Simulation summary

Q: What does r2SCAN+rVV10 give for Si(nPr)(OMe)3 adsorbed on amorphous SiO2 with 4.1 OH per nm² (coverage 0.69 per nm², intact) (remark: this method missed its lab check; one small patch, and a learned potential made the glass; the surface is metastable, as it has a lower form)?
A: The adsorption energy (negative if bound) is -1.42 eV.